Calculated properties

[r²SCAN] trigonal Ti₃NbAl₂C₂ (No. 156): density = 4.66 g/cm³, energy above competing phases = 7 meV/atom, cohesive energy = 6.12 eV/atom, states at Fermi level = 0.33 per eV per atom
[r²SCAN] tetragonal Sr₂BeSi₂O₇ (No. 113): density = 3.90 g/cm³, energy above competing phases = 2 meV/atom, cohesive energy = 6.27 eV/atom
[r2SCAN+rVV10] cubic Hg₃BeTe₄ (No. 215): density = 7.46 g/cm³, energy above competing phases = 28 meV/atom, cohesive energy = 2.22 eV/atom
[r²SCAN] Pd2GaTe (P21/c): density = 8.94 g/cm³, energy above competing phases = 32 meV/atom, cohesive energy = 3.83 eV/atom, states at Fermi level = 0.33 per eV per atom
[r²SCAN] hexagonal YAgSi (No. 189): density = 6.23 g/cm³, energy above competing phases = -41 meV/atom, cohesive energy = 4.53 eV/atom, states at Fermi level = 0.13 per eV per atom
[r²SCAN] Cu4TiTe4 (P-43m): density = 6.30 g/cm³, energy above competing phases = 13 meV/atom, cohesive energy = 3.60 eV/atom
[r²SCAN] La2Ni4ZnSi3 (P4mm): density = 6.64 g/cm³, energy above competing phases = 37 meV/atom, cohesive energy = 4.84 eV/atom, states at Fermi level = 0.72 per eV per atom
[r²SCAN] tetragonal Mg₃HgTe₄ (No. 121): density = 4.76 g/cm³, energy above competing phases = 10 meV/atom, cohesive energy = 2.67 eV/atom
[r²SCAN] trigonal Tl₂PbS₂ (No. 164): density = 7.58 g/cm³, energy above competing phases = 1 meV/atom, cohesive energy = 3.11 eV/atom
[r²SCAN] tetragonal Pt₄SeS₃ (No. 121): density = 10.23 g/cm³, energy above competing phases = 21 meV/atom, cohesive energy = 4.75 eV/atom
[r²SCAN] Pt3Ge (I4/mcm): density = 17.88 g/cm³, energy above competing phases = 13 meV/atom, cohesive energy = 5.54 eV/atom, states at Fermi level = 0.17 per eV per atom
[r2SCAN+rVV10] KPrTe2 (R-3m): density = 4.83 g/cm³, energy above competing phases = -127 meV/atom
[r²SCAN] orthorhombic Dy₄AlS₂ (No. 63): density = 7.27 g/cm³, energy above competing phases = 10 meV/atom, states at Fermi level = 0.61 per eV per atom
[r²SCAN] tetragonal ScHf₄N₅ (No. 87): density = 11.95 g/cm³, energy above competing phases = 10 meV/atom, cohesive energy = 7.33 eV/atom, states at Fermi level = 0.27 per eV per atom
[r²SCAN] monoclinic Cu₂MgSiSe₃S (No. 8): density = 4.43 g/cm³, energy above competing phases = 20 meV/atom, cohesive energy = 3.78 eV/atom
[r²SCAN] monoclinic Ag₄HgGe₂S₇ (No. 9): density = 5.24 g/cm³, energy above competing phases = 0 meV/atom, cohesive energy = 3.17 eV/atom; vs measured: density 5.321 g/cm³ (monoclinic, calculated from X-ray cell)